Relaxed structures from a DFT study of one NO molecule in amorphous SiO2 with one OH group to six Si (modelled as Si36O75H6)

They can include metastable forms, forms that only their symmetry keeps from distorting, and reference structures, such as a clean host or a free molecule. Many lattices were held, and may come from another functional. Learned potentials proposed many of the starting structures, and made any amorphous part.

A cell of the film with one added NO (6 H, 1 N, 76 O and 36 Si atoms, net moment 1 μB), relaxed in r2SCAN+rVV10:
119
Lattice="11.7475 0.0264 -0.0917 0.0264 11.8436 -0.0586 -0.0916 -0.0584 12.0127" pbc="T T T"
Si 2.747 6.456 0.07
Si 5.536 10.456 0.105
O 9.073 10.749 0.268
Si 9.926 7.422 0.361
O 1.9 7.797 0.414
O 1.971 5.136 0.549
O 9.537 5.874 0.509
O 0.449 9.97 0.461
Si 9.448 0.431 0.647
O 4.211 6.679 0.735
O 11.065 0.478 0.824
Si 9.964 4.34 0.802
O 4.886 9.288 1.004
O 5.956 11.752 0.974
Si 2.668 1.567 1.11
O 1.908 0.157 1.3
Si 0.499 11.286 1.39
O 11.395 4.343 1.536
O 1.728 2.756 1.632
O 8.858 3.609 1.74
Si 1.251 4.288 1.708
Si 4.713 7.857 1.731
O 10.384 8.055 1.767
O 4.042 1.542 1.957
O 8.845 0.97 2.054
Si 5.541 0.996 2.172
O 6.587 2.228 2.158
O 6.143 7.455 2.388
Si 8.164 2.366 2.536
O 7.433 9.77 2.825
O 3.548 8.009 2.853
O 0.306 10.877 2.939
O 1.69 4.986 3.092
H 6.931 10.556 3.092
Si 10.127 7.788 3.332
Si 7.125 8.291 3.387
O 5.652 0.173 3.578
O 8.544 7.544 3.58
O 10.927 6.452 3.752
O 8.316 2.547 4.146
Si 3.211 8.777 4.225
O 10.722 9.038 4.15
Si 0.275 9.972 4.273
O 4.09 10.116 4.28
O 1.636 9.061 4.374
O 2.18 2.887 4.57
Si 1.842 4.471 4.606
O 6.893 4.61 4.702
Si 4.751 11.505 4.749
O 6.381 8.343 4.821
O 4.873 2.67 4.881
H 5.303 3.54 4.908
O 9.574 4.636 5.033
O 3.461 0.612 5.132
Si 10.838 5.604 5.123
Si 8.218 3.79 5.188
H 6.61 5.387 5.217
O 3.08 5.187 5.347
Si 3.414 2.209 5.37
O 0.438 4.694 5.4
H 3.191 6.154 5.408
O 3.815 7.816 5.428
O 0.108 10.911 5.571
Si 5.366 7.887 5.973
O 5.726 11.292 6.019
O 10.679 6.668 6.324
O 5.848 6.417 6.466
O 8.086 3.45 6.78
O 3.039 2.484 6.933
H 0.154 3.333 6.934
O 5.452 8.938 7.176
Si -0.02 10.759 7.178
Si 6.099 10.419 7.332
O 4.99 4.123 7.419
O 11.309 2.918 7.467
O 10.276 10.249 7.541
O 7.69 10.257 7.478
O 1.086 9.67 7.607
Si 5.646 5.537 7.83
Si 10.093 6.736 7.829
O 0.267 0.333 7.918
O 8.982 7.943 7.901
Si 3.593 3.554 7.991
Si 8.287 4.21 8.211
O 9.5 5.271 8.181
O 2.25 7.414 8.21
Si 8.972 9.554 8.173
O 2.581 4.802 8.254
O 7.026 5.187 8.543
Si 0.006 1.761 8.618
O 5.457 11.107 8.645
Si 1.915 8.903 8.737
O 4.637 6.361 8.773
O 11.323 7.054 8.807
Si 3.018 6.207 8.932
O 3.354 9.595 8.95
O 3.055 0.324 9.307
O 3.841 2.823 9.412
O 8.406 3.109 9.391
O 1.294 2.202 9.494
Si 4.074 10.926 9.471
O 10.539 1.621 9.574
H 11.155 7.169 9.761
O 8.904 9.831 9.771
Si 2.762 1.756 9.981
O 1.145 8.976 10.158
Si 9.435 2.408 10.432
O 2.738 6.249 10.498
O 4.33 10.849 11.055
Si 8.293 9.652 11.254
O 6.702 9.862 11.265
O 8.796 1.306 11.444
O 10.059 3.557 11.383
O 11.115 7.649 11.395
O 2.913 1.735 11.57
N 6.531 4.406 11.611
Si 0.689 8.591 11.645
O 5.472 3.932 11.718
O 8.567 8.141 11.766

A cell of the film with one added NO (6 H, 1 N, 76 O and 36 Si atoms, net moment 1 μB), relaxed in r2SCAN+rVV10:
119
Lattice="12.1212 -0.1404 -0.359 -0.1419 11.7578 -0.3131 -0.3611 -0.3112 11.8695" pbc="T T T"
O 7.943 0.975 -0.241
O 9.27 9.575 -0.22
O 0.431 0.042 0.022
Si 1.939 0.6 0.178
Si 7.619 4.34 0.192
O 10.497 1.38 0.291
O 8.818 3.338 0.59
O 7.945 5.87 0.562
Si 8.988 1.732 0.731
O 1.77 2.118 0.692
Si 2.223 3.657 0.748
O 6.288 3.773 0.896
O 2.555 11.382 0.921
O 3.486 7.639 1.146
O 3.722 3.622 1.326
Si 9.754 9.256 1.288
O 11.37 9.267 1.321
O 1.277 4.591 1.668
O 9.362 7.756 1.743
Si 5.109 4.161 1.911
Si 8.036 6.843 1.856
O 6.824 7.933 1.885
O 5.047 5.758 2.049
O 8.8 1.225 2.248
O 0.452 7.074 2.262
O 9.123 10.366 2.271
Si 2.117 10.962 2.437
Si 3.98 6.889 2.488
O 1.642 9.421 2.603
Si 0.238 8.622 2.686
Si 1.214 5.75 2.799
O 5.777 10.204 2.786
O 1.039 0.192 3.128
O 8.064 5.841 3.124
Si 6.144 8.676 3.148
O 2.72 6.197 3.224
Si 9.27 0.07 3.292
O 5.436 3.491 3.326
O 3.356 11.134 3.436
O 4.749 7.902 3.487
O 10.774 0.348 3.826
O 5.624 0.92 3.797
O 11.701 8.539 3.805
Si 4.925 11.174 3.767
H 7.951 6.111 4.043
O 0.339 2.555 4.064
O 0.43 5.18 4.085
Si 0.185 0.96 4.246
O 3.324 2.277 4.246
Si 4.947 2.315 4.289
H 7.465 0.62 4.436
O 7.165 8.646 4.394
O 8.264 0.08 4.556
H 2.864 1.826 4.967
Si 0.231 3.872 4.997
O 10.867 3.701 5.303
Si 11.189 8.688 5.318
O 5.051 10.756 5.323
O 9.591 8.992 5.393
O 0.831 0.599 5.695
Si 8.048 8.633 5.733
O 5.496 2.57 5.781
H 5.912 10.647 5.756
O 11.527 7.323 6.12
O 1.352 3.901 6.171
O 4.59 4.941 6.337
O 7.95 7.114 6.29
O -0.118 10.027 6.374
N 2.623 8.051 6.7
Si 0.375 11.51 6.724
Si 10.392 4.027 6.815
O 7.375 9.665 6.812
Si 4.808 3.455 6.934
O 8.946 4.746 6.854
H 4.341 5.703 6.874
O 3.381 2.75 7.345
O 11.53 5.027 7.43
O 3.328 7.49 7.441
O 11.46 0.327 7.529
Si 8.486 6.177 7.5
Si 1.947 3.475 7.61
Si 11.362 6.627 7.574
O 10.377 2.706 7.737
O 1.88 -0.218 7.913
O 9.845 6.862 8.098
O 5.824 3.423 8.184
Si 11.55 1.748 8.298
O 0.893 2.515 8.367
Si 7.208 9.788 8.431
O 2.303 4.711 8.618
O 7.322 6.057 8.588
O 3.542 10.218 8.914
O 7.083 11.355 8.882
O 0.333 7.32 8.97
O 5.859 9.05 8.969
Si 2.103 10.917 9.04
O 8.5 9.058 9.077
H 7.323 5.365 9.271
O 0.925 9.853 9.345
Si 5.658 3.194 9.761
O 11.354 1.521 9.879
Si 4.69 9.674 9.914
O 9.87 11.027 9.904
O 5.693 1.617 10.095
Si 2.883 4.696 10.136
Si 0.369 8.523 10.056
O 4.273 3.869 10.235
O 10.966 8.618 10.166
Si 9.59 9.461 10.197
Si 6.505 0.28 10.5
O 6.935 3.953 10.457
O 2.291 0.23 10.585
O 3.143 6.212 10.6
O 5.327 10.919 10.749
Si 10.919 0.382 10.939
O 4.034 8.622 10.932
O 1.829 3.976 11.125
O 1.4 8.11 11.232
Si 2.922 7.569 11.443

A cell of the film with one added NO (6 H, 1 N, 76 O and 36 Si atoms, net moment 1 μB), relaxed in r2SCAN+rVV10:
119
Lattice="12.1212 -0.1404 -0.359 -0.1419 11.7578 -0.3131 -0.3611 -0.3112 11.8695" pbc="T T T"
O 7.943 0.973 -0.239
O 9.268 9.576 -0.22
O 0.429 0.043 0.022
Si 1.937 0.6 0.179
Si 7.617 4.342 0.189
O 10.497 1.385 0.288
O 8.816 3.34 0.589
O 7.944 5.873 0.558
Si 8.988 1.734 0.731
O 1.77 2.117 0.698
Si 2.223 3.656 0.747
O 6.286 3.779 0.895
O 2.552 11.379 0.919
O 3.482 7.647 1.151
O 3.722 3.625 1.325
Si 9.752 9.258 1.288
O 11.368 9.27 1.323
O 1.279 4.596 1.664
O 9.361 7.757 1.743
Si 5.108 4.166 1.911
Si 8.034 6.844 1.853
O 6.822 7.933 1.883
O 5.044 5.762 2.048
O 8.803 1.229 2.249
O 0.45 7.077 2.26
O 9.12 10.368 2.271
Si 2.116 10.962 2.437
Si 3.979 6.894 2.49
O 1.64 9.423 2.609
Si 0.236 8.623 2.687
Si 1.214 5.753 2.797
O 5.778 10.205 2.781
O 1.04 0.195 3.127
O 8.062 5.84 3.12
Si 6.145 8.678 3.147
O 2.717 6.203 3.227
Si 9.27 0.072 3.292
O 5.436 3.498 3.327
O 3.358 11.137 3.431
O 4.751 7.904 3.49
O 10.774 0.346 3.826
O 5.625 0.924 3.784
O 11.697 8.536 3.807
Si 4.928 11.179 3.76
H 7.948 6.108 4.039
O 0.337 2.556 4.066
O 0.429 5.18 4.082
Si 0.184 0.96 4.247
O 3.325 2.281 4.242
Si 4.948 2.318 4.285
H 7.467 0.628 4.436
O 7.17 8.65 4.391
O 8.262 0.083 4.556
H 2.865 1.827 4.963
Si 0.23 3.874 4.997
O 10.866 3.707 5.303
Si 11.189 8.688 5.32
O 5.058 10.768 5.317
O 9.593 9.003 5.397
O 0.831 0.598 5.695
Si 8.05 8.636 5.732
H 5.919 10.661 5.748
O 5.498 2.562 5.778
O 11.519 7.322 6.122
O 1.352 3.905 6.17
O 4.607 4.937 6.329
O 7.956 7.116 6.286
O -0.105 10.021 6.374
O 2.644 7.994 6.747
Si 0.38 11.508 6.724
Si 10.391 4.027 6.815
H 4.316 5.7 6.85
O 7.374 9.665 6.811
Si 4.813 3.453 6.929
O 8.945 4.745 6.856
O 3.382 2.755 7.343
O 11.528 5.027 7.433
O 11.464 0.322 7.53
Si 8.484 6.178 7.499
N 3.342 7.441 7.495
Si 1.948 3.478 7.608
Si 11.359 6.626 7.576
O 10.379 2.702 7.731
O 1.885 -0.219 7.912
O 9.842 6.86 8.103
O 5.828 3.412 8.181
Si 11.552 1.746 8.295
O 0.895 2.515 8.364
Si 7.207 9.788 8.43
O 2.301 4.714 8.618
O 7.315 6.061 8.582
O 3.54 10.216 8.92
O 7.082 11.354 8.882
O 0.331 7.321 8.971
O 5.857 9.049 8.965
Si 2.103 10.918 9.042
O 8.499 9.059 9.077
H 7.313 5.371 9.266
O 0.923 9.854 9.342
Si 5.659 3.19 9.759
O 11.355 1.522 9.876
Si 4.691 9.67 9.917
O 9.868 11.029 9.905
O 5.692 1.615 10.1
Si 2.882 4.694 10.137
Si 0.368 8.525 10.055
O 4.273 3.867 10.229
O 10.966 8.62 10.167
Si 9.589 9.463 10.197
Si 6.504 0.278 10.502
O 6.934 3.953 10.454
O 2.289 0.232 10.585
O 3.139 6.205 10.614
O 5.329 10.915 10.752
Si 10.918 0.385 10.938
O 4.038 8.616 10.935
O 1.829 3.965 11.12
O 1.402 8.113 11.23
Si 2.921 7.569 11.446

A cell of the film with one added NO (6 H, 1 N, 76 O and 36 Si atoms, net moment 1 μB), relaxed in r2SCAN+rVV10:
119
Lattice="12.1212 -0.1404 -0.359 -0.1419 11.7578 -0.3131 -0.3611 -0.3112 11.8695" pbc="T T T"
O 7.952 0.911 -0.179
O 9.271 9.621 -0.199
O 0.418 0.039 0.025
Si 1.929 0.581 0.196
Si 7.612 4.334 0.198
O 10.5 1.402 0.271
O 8.795 3.32 0.61
O 7.937 5.867 0.566
O 1.771 2.092 0.737
Si 8.996 1.719 0.754
Si 2.218 3.634 0.752
O 6.274 3.783 0.9
O 2.536 11.345 0.927
O 3.447 7.65 1.172
O 3.715 3.627 1.333
Si 9.757 9.268 1.3
O 11.373 9.271 1.332
O 1.268 4.597 1.643
O 9.359 7.76 1.722
Si 5.098 4.179 1.914
Si 8.032 6.85 1.854
O 6.823 7.942 1.894
O 5.036 5.776 2.039
O 8.851 1.228 2.28
O 0.451 7.077 2.269
O 9.129 10.36 2.306
Si 3.963 6.894 2.5
Si 2.112 10.949 2.453
O 1.636 9.413 2.648
Si 0.229 8.618 2.704
Si 1.205 5.744 2.789
O 5.77 10.216 2.789
O 1.03 0.178 3.133
O 8.068 5.855 3.127
O 2.712 6.177 3.232
Si 6.132 8.687 3.152
Si 9.285 0.064 3.327
O 5.426 3.528 3.336
O 3.355 11.147 3.439
O 4.74 7.908 3.491
O 5.615 0.949 3.779
O 11.667 8.525 3.813
Si 4.926 11.201 3.763
O 10.784 0.324 3.88
H 7.988 6.138 4.045
O 0.345 2.537 4.069
O 0.402 5.163 4.056
Si 0.195 0.944 4.267
O 3.318 2.299 4.251
Si 4.94 2.341 4.288
O 7.148 8.667 4.404
H 7.476 0.646 4.452
O 8.258 0.084 4.575
H 2.863 1.872 4.99
Si 0.226 3.865 4.985
O 10.863 3.678 5.292
Si 11.165 8.692 5.328
O 5.061 10.811 5.324
O 9.572 9.027 5.409
O 0.86 0.584 5.707
Si 8.032 8.647 5.74
O 5.501 2.603 5.771
H 5.921 10.695 5.754
O 11.46 7.32 6.131
O 1.349 3.926 6.151
O 7.947 7.11 6.263
O -0.105 10.011 6.376
O 4.712 5.008 6.69
Si 0.388 11.495 6.733
Si 10.386 4.008 6.8
O 8.936 4.725 6.811
O 7.359 9.655 6.84
Si 4.864 3.425 7
H 5.336 5.613 7.115
O 3.383 2.796 7.305
O 11.508 5.019 7.419
O 11.462 0.312 7.524
Si 8.468 6.148 7.46
Si 1.943 3.502 7.59
Si 11.326 6.614 7.58
O 1.742 11.517 7.622
O 10.372 2.691 7.727
O 9.8 6.822 8.117
O 5.884 3.185 8.225
Si 11.558 1.741 8.279
O 0.895 2.504 8.316
O 7.233 5.976 8.476
Si 7.188 9.776 8.46
O 2.249 4.707 8.637
O 7.047 11.337 8.93
O 0.289 7.317 8.974
O 5.849 9.016 8.991
O 3.537 10.197 8.952
O 8.484 9.052 9.105
Si 2.098 10.899 9.066
H 7.266 5.327 9.202
O 0.913 9.841 9.368
Si 5.654 3.119 9.809
O 11.376 1.522 9.866
Si 4.68 9.63 9.943
O 9.869 11.038 9.888
Si 2.863 4.66 10.133
Si 0.346 8.509 10.067
O 4.267 3.85 10.181
O 10.945 8.615 10.183
Si 9.581 9.479 10.209
O 5.655 1.571 10.254
O 6.921 3.931 10.466
O 10.038 4.854 10.477
O 2.285 0.22 10.604
Si 6.49 0.228 10.581
O 3.115 6.155 10.661
O 5.327 10.847 10.813
Si 10.921 0.391 10.926
O 4.017 8.561 10.935
O 1.826 3.898 11.111
N 10.79 5.471 11.12
O 1.376 8.081 11.237
Si 2.891 7.534 11.462

A cell of the film with one added NO (6 H, 1 N, 76 O and 36 Si atoms, net moment 1 μB), relaxed in r2SCAN+rVV10:
119
Lattice="12.1212 -0.1404 -0.359 -0.1419 11.7578 -0.3131 -0.3611 -0.3112 11.8695" pbc="T T T"
O 7.955 0.92 -0.179
O 9.271 9.611 -0.204
O 0.417 0.04 0.021
Si 1.931 0.575 0.196
Si 7.619 4.347 0.189
O 10.504 1.407 0.273
O 8.808 3.333 0.589
O 7.939 5.88 0.56
Si 9 1.731 0.749
O 1.781 2.087 0.736
Si 2.226 3.63 0.755
O 6.289 3.791 0.905
O 2.53 11.336 0.93
O 3.451 7.653 1.174
O 3.728 3.621 1.323
Si 9.754 9.273 1.3
O 11.37 9.271 1.339
O 1.281 4.586 1.657
O 9.352 7.77 1.736
Si 5.106 4.179 1.911
Si 8.027 6.857 1.853
O 6.816 7.946 1.894
O 5.033 5.776 2.041
O 8.852 1.249 2.278
O 0.449 7.07 2.258
O 9.126 10.378 2.291
Si 3.963 6.895 2.503
Si 2.105 10.944 2.457
Si 0.225 8.609 2.705
O 1.631 9.408 2.656
Si 1.207 5.742 2.791
O 5.765 10.217 2.796
O 1.024 0.175 3.135
O 8.06 5.854 3.121
O 2.71 6.185 3.236
Si 6.129 8.688 3.156
Si 9.282 0.078 3.32
O 5.429 3.527 3.335
O 3.348 11.145 3.443
O 4.74 7.908 3.496
O 5.607 0.949 3.783
O 11.664 8.501 3.817
Si 4.918 11.201 3.769
O 10.779 0.332 3.881
H 7.986 6.133 4.041
O 0.345 2.54 4.066
O 0.4 5.168 4.059
O 3.312 2.306 4.245
Si 0.191 0.947 4.267
Si 4.935 2.344 4.287
H 7.463 0.646 4.436
O 7.148 8.665 4.406
O 8.252 0.094 4.566
H 2.854 1.886 4.986
Si 0.222 3.867 4.983
O 10.857 3.68 5.285
Si 11.163 8.689 5.33
O 5.053 10.813 5.33
O 9.572 9.035 5.407
O 0.855 0.59 5.709
Si 8.034 8.651 5.742
O 5.492 2.607 5.771
H 5.913 10.696 5.76
O 11.446 7.324 6.15
O 1.344 3.927 6.152
O 7.958 7.116 6.272
O -0.098 10.009 6.365
O 4.704 5.011 6.694
Si 0.39 11.493 6.732
Si 10.379 4.002 6.795
O 8.931 4.722 6.809
O 7.357 9.66 6.839
Si 4.857 3.428 7
H 5.331 5.615 7.117
O 3.376 2.798 7.306
O 11.504 5.011 7.415
O 11.464 0.3 7.531
Si 8.464 6.143 7.466
Si 1.935 3.502 7.592
Si 11.32 6.604 7.593
O 1.745 11.515 7.619
O 10.366 2.677 7.71
O 9.796 6.8 8.143
O 5.877 3.185 8.224
Si 11.553 1.736 8.275
O 0.889 2.501 8.313
O 7.222 5.972 8.472
Si 7.192 9.78 8.459
O 2.24 4.707 8.641
O 3.545 10.198 8.948
O 7.05 11.341 8.931
O 0.284 7.298 8.991
O 5.857 9.017 8.996
O 8.493 9.056 9.095
Si 2.103 10.893 9.062
H 7.255 5.326 9.202
O 0.923 9.828 9.357
Si 5.649 3.122 9.808
O 11.369 1.526 9.863
Si 4.685 9.632 9.945
O 9.865 11.04 9.894
Si 2.858 4.662 10.135
Si 0.35 8.505 10.067
O 4.261 3.85 10.181
O 10.951 8.621 10.182
Si 9.584 9.479 10.207
O 5.656 1.574 10.255
N 10.12 4.855 10.444
O 6.913 3.941 10.461
O 2.287 0.209 10.604
Si 6.492 0.233 10.581
O 3.114 6.158 10.66
O 5.33 10.85 10.814
Si 10.92 0.394 10.926
O 4.019 8.564 10.935
O 1.823 3.901 11.117
O 10.881 5.401 11.137
O 1.378 8.082 11.241
Si 2.894 7.536 11.464

A cell of the film with one added NO (6 H, 1 N, 76 O and 36 Si atoms, net moment 1 μB), relaxed in r2SCAN+rVV10:
119
Lattice="12.1212 -0.1404 -0.359 -0.1419 11.7578 -0.3131 -0.3611 -0.3112 11.8695" pbc="T T T"
O 7.915 0.919 -0.167
O 9.253 9.538 -0.212
O 0.417 0.016 0.061
Si 1.925 0.58 0.215
Si 7.602 4.31 0.222
O 10.472 1.347 0.314
O 8.792 3.3 0.628
O 7.926 5.842 0.59
O 1.75 2.093 0.743
Si 8.969 1.695 0.781
Si 2.211 3.631 0.775
O 6.268 3.754 0.926
O 2.551 11.359 0.946
O 3.433 7.671 1.175
O 3.71 3.604 1.349
Si 9.759 9.21 1.285
O 11.374 9.233 1.308
O 1.271 4.585 1.683
O 9.369 7.712 1.747
Si 5.086 4.185 1.921
Si 8.022 6.831 1.872
O 6.834 7.947 1.893
O 5.021 5.786 1.987
O 8.805 1.194 2.304
O 0.448 7.062 2.303
O 9.132 10.317 2.273
Si 3.962 6.902 2.49
Si 2.127 10.946 2.469
O 1.64 9.41 2.635
Si 0.235 8.615 2.702
Si 1.215 5.735 2.825
O 5.773 10.223 2.774
Si 6.133 8.697 3.145
O 1.038 0.169 3.153
O 8.028 5.844 3.153
O 2.725 6.181 3.241
Si 9.273 0.003 3.307
O 5.389 3.595 3.376
O 4.747 7.907 3.482
O 3.365 11.124 3.462
O 5.548 0.997 3.69
Si 4.951 11.24 3.736
O 10.768 0.325 3.849
O 11.672 8.568 3.809
O 0.326 2.538 4.063
O 0.426 5.159 4.106
H 7.949 6.14 4.068
Si 0.18 0.944 4.261
O 3.276 2.344 4.258
Si 4.902 2.361 4.272
O 7.136 8.658 4.408
O 8.24 -0.128 4.545
H 7.94 0.698 4.951
H 2.83 1.88 4.98
Si 0.226 3.845 5.01
O 10.862 3.651 5.323
Si 11.161 8.715 5.322
O 5.119 10.895 5.307
O 9.566 9.025 5.399
O 0.823 0.606 5.717
Si 8.028 8.651 5.737
H 5.985 10.742 5.71
O 5.458 2.582 5.772
O 11.479 7.343 6.115
O 1.336 3.872 6.189
O 7.951 7.118 6.279
O 8.191 1.941 6.381
O -0.139 10.042 6.393
O 4.61 4.997 6.583
Si 0.358 11.524 6.747
Si 10.408 4.027 6.828
O 8.956 4.742 6.843
O 7.363 9.664 6.838
Si 4.82 3.44 6.976
H 5.191 5.661 6.976
O 3.376 2.772 7.349
N 7.746 1.616 7.41
O 11.542 5.049 7.399
O 11.435 0.352 7.538
Si 8.489 6.172 7.482
Si 1.94 3.484 7.633
Si 11.354 6.64 7.565
O 10.419 2.756 7.818
O 1.855 -0.215 7.946
O 9.833 6.843 8.114
O 5.861 3.304 8.205
Si 11.569 1.754 8.343
O 0.917 2.493 8.399
O 7.268 6.014 8.513
Si 7.185 9.757 8.46
O 2.259 4.706 8.658
O 3.509 10.196 8.939
O 0.322 7.336 8.956
O 5.832 9.019 8.982
O 7.076 11.307 8.954
O 8.481 9.02 9.09
Si 2.079 10.914 9.071
H 7.292 5.362 9.235
O 0.888 9.865 9.374
Si 5.657 3.144 9.793
O 11.363 1.491 9.916
Si 4.661 9.641 9.929
O 9.861 11.001 9.921
Si 0.349 8.517 10.061
O 5.681 1.576 10.165
O 4.269 3.844 10.21
Si 2.868 4.664 10.158
O 10.945 8.589 10.175
Si 9.572 9.434 10.206
O 6.925 3.924 10.483
O 2.275 0.223 10.618
Si 6.485 0.233 10.565
O 3.125 6.163 10.67
O 5.295 10.873 10.786
O 4.013 8.576 10.934
Si 10.907 0.352 10.969
O 1.827 3.916 11.141
O 1.377 8.088 11.231
Si 2.892 7.545 11.464

A cell of the film with one added NO (6 H, 1 N, 76 O and 36 Si atoms, net moment 1 μB), relaxed in r2SCAN+rVV10:
119
Lattice="12.1212 -0.1404 -0.359 -0.1419 11.7578 -0.3131 -0.3611 -0.3112 11.8695" pbc="T T T"
O 7.912 0.917 -0.16
O 9.253 9.528 -0.222
O 0.414 0.021 0.049
Si 1.922 0.581 0.21
Si 7.598 4.306 0.232
O 10.47 1.349 0.311
O 8.79 3.297 0.637
O 7.923 5.838 0.595
O 1.749 2.092 0.746
Si 8.969 1.693 0.786
Si 2.208 3.63 0.78
O 6.267 3.748 0.941
O 2.546 11.355 0.938
O 3.435 7.679 1.172
Si 9.763 9.204 1.275
O 11.378 9.23 1.299
O 3.708 3.604 1.356
O 1.269 4.585 1.687
O 9.374 7.707 1.74
Si 5.082 4.187 1.929
Si 8.023 6.831 1.873
O 6.839 7.951 1.892
O 5.021 5.79 1.982
O 8.809 1.189 2.308
O 0.452 7.064 2.3
O 9.137 10.313 2.259
Si 3.965 6.908 2.486
Si 2.129 10.949 2.464
O 1.639 9.414 2.639
Si 0.235 8.616 2.699
Si 1.218 5.739 2.825
O 5.783 10.229 2.771
O 1.044 0.176 3.149
Si 6.137 8.702 3.143
O 8.029 5.849 3.158
O 2.728 6.186 3.237
Si 9.279 -0.006 3.304
O 5.38 3.608 3.39
O 4.75 7.914 3.477
O 3.373 11.128 3.45
O 5.551 1.006 3.686
Si 4.958 11.248 3.729
O 10.774 0.322 3.845
O 11.666 8.567 3.804
O 0.324 2.542 4.063
O 0.432 5.166 4.108
H 7.941 6.147 4.071
Si 0.183 0.947 4.258
O 3.282 2.343 4.286
Si 4.909 2.365 4.283
O 7.138 8.659 4.407
O 8.251 -0.154 4.543
H 8.001 0.669 5.001
H 2.843 1.87 5.006
Si 0.225 3.851 5.008
O 10.858 3.665 5.314
Si 11.162 8.713 5.32
O 5.123 10.905 5.301
O 9.568 9.023 5.404
O 0.826 0.608 5.714
Si 8.027 8.66 5.739
H 5.988 10.744 5.702
O 5.476 2.581 5.783
O 11.481 7.341 6.113
O 1.333 3.874 6.191
O 7.941 7.133 6.294
N 8.131 1.923 6.357
O -0.134 10.04 6.387
O 4.612 4.991 6.59
Si 0.358 11.523 6.741
Si 10.399 4.032 6.819
O 8.952 4.755 6.841
O 7.36 9.683 6.832
Si 4.822 3.435 6.986
H 5.19 5.657 6.984
O 3.374 2.767 7.344
O 7.819 1.523 7.401
O 11.535 5.046 7.404
O 11.431 0.348 7.53
Si 8.487 6.182 7.489
Si 1.938 3.48 7.631
Si 11.354 6.64 7.564
O 10.407 2.748 7.795
O 1.854 -0.211 7.942
O 9.835 6.85 8.116
O 5.852 3.297 8.221
Si 11.56 1.752 8.332
O 0.909 2.493 8.394
O 7.273 6.015 8.527
Si 7.182 9.769 8.454
O 2.26 4.698 8.66
O 3.514 10.208 8.934
O 0.325 7.335 8.953
O 5.831 9.024 8.974
O 7.066 11.318 8.956
O 8.478 9.029 9.079
Si 2.081 10.919 9.067
H 7.297 5.356 9.242
O 0.895 9.865 9.369
Si 5.649 3.141 9.807
O 11.348 1.496 9.905
Si 4.661 9.642 9.924
O 9.853 11.005 9.918
Si 0.35 8.519 10.056
O 5.67 1.574 10.183
O 4.262 3.843 10.227
Si 2.861 4.661 10.163
O 10.945 8.595 10.162
Si 9.57 9.436 10.197
O 6.919 3.918 10.495
O 2.274 0.228 10.614
Si 6.479 0.232 10.575
O 3.115 6.162 10.67
O 5.295 10.865 10.793
O 4.007 8.572 10.92
Si 10.901 0.357 10.963
O 1.819 3.915 11.145
O 1.372 8.091 11.231
Si 2.887 7.547 11.46

A cell of the film with one added NO (6 H, 1 N, 76 O and 36 Si atoms, net moment 1 μB), relaxed in r2SCAN+rVV10:
119
Lattice="12.1212 -0.1404 -0.359 -0.1419 11.7578 -0.3131 -0.3611 -0.3112 11.8695" pbc="T T T"
O 9.266 9.61 -0.173
O 7.917 0.93 -0.134
O 0.412 0.051 0.055
Si 1.926 0.591 0.225
Si 7.604 4.33 0.249
O 10.476 1.381 0.317
O 7.936 5.864 0.606
O 8.794 3.319 0.651
Si 8.975 1.715 0.802
O 1.771 2.1 0.773
Si 2.22 3.642 0.797
O 2.539 11.35 0.947
O 6.277 3.779 0.97
O 3.435 7.702 1.2
Si 9.764 9.255 1.321
O 11.38 9.275 1.348
O 3.719 3.634 1.372
O 1.283 4.605 1.699
O 9.377 7.747 1.75
Si 8.036 6.857 1.886
O 6.845 7.968 1.913
Si 5.09 4.218 1.955
O 5.03 5.82 2.01
O 8.827 1.217 2.327
O 0.46 7.086 2.294
O 9.135 10.346 2.326
Si 3.974 6.938 2.513
Si 2.141 10.957 2.482
Si 0.238 8.63 2.725
O 1.642 9.428 2.679
Si 1.23 5.765 2.829
O 5.816 10.256 2.783
O 1.067 0.195 3.172
O 8.054 5.873 3.169
Si 6.153 8.727 3.164
Si 9.297 0.043 3.346
O 2.734 6.214 3.258
O 5.382 3.641 3.418
O 3.398 11.133 3.45
O 4.759 7.95 3.498
O 5.557 1.037 3.663
Si 4.981 11.279 3.727
O 11.666 8.538 3.83
O 10.799 0.365 3.866
O 0.361 2.568 4.076
O 0.445 5.196 4.114
H 7.968 6.169 4.083
Si 0.213 0.975 4.278
O 3.3 2.357 4.316
Si 4.927 2.383 4.299
O 7.153 8.686 4.429
O 8.286 -0.072 4.602
H 2.871 1.891 5.048
Si 0.247 3.88 5.011
H 8.148 0.696 5.173
O 10.874 3.7 5.301
Si 11.171 8.715 5.345
O 5.149 10.953 5.303
O 9.579 9.037 5.437
O 0.847 0.634 5.738
H 6.023 10.85 5.703
O 5.503 2.575 5.799
Si 8.037 8.663 5.764
O 1.339 3.908 6.207
O 11.483 7.354 6.158
O 7.956 7.123 6.285
O -0.105 10.047 6.379
O 4.651 4.994 6.606
Si 10.422 4.042 6.812
O 8.966 4.743 6.83
Si 0.389 11.524 6.753
O 7.373 9.664 6.875
Si 4.839 3.433 6.992
H 5.248 5.643 6.999
O 7.826 1.165 7.056
O 3.382 2.78 7.336
O 11.541 5.051 7.43
Si 8.485 6.164 7.481
O 11.466 0.332 7.562
Si 1.953 3.497 7.639
Si 11.345 6.644 7.603
O 10.438 2.726 7.743
N 7.968 1.956 7.903
O 1.885 -0.218 7.952
O 9.817 6.834 8.14
Si 11.586 1.753 8.332
O 5.837 3.28 8.252
O 0.932 2.498 8.399
O 7.253 5.985 8.496
Si 7.184 9.764 8.492
O 2.273 4.708 8.675
O 0.304 7.337 9.004
O 5.836 9.016 9.014
O 3.525 10.21 8.968
O 7.054 11.314 8.989
O 8.479 9.036 9.135
Si 2.092 10.921 9.086
H 7.281 5.34 9.224
O 0.901 9.869 9.382
Si 5.643 3.142 9.841
O 11.348 1.532 9.908
O 9.856 11.038 9.919
Si 4.668 9.643 9.96
Si 0.345 8.537 10.089
O 5.658 1.577 10.227
Si 2.86 4.67 10.183
O 10.945 8.629 10.205
Si 9.574 9.476 10.236
O 4.262 3.856 10.255
O 6.914 3.93 10.515
O 2.275 0.237 10.628
Si 6.477 0.237 10.609
O 3.097 6.169 10.703
O 5.299 10.866 10.833
O 4.011 8.572 10.95
Si 10.903 0.391 10.966
O 1.817 3.911 11.156
O 1.371 8.113 11.262
Si 2.882 7.558 11.489
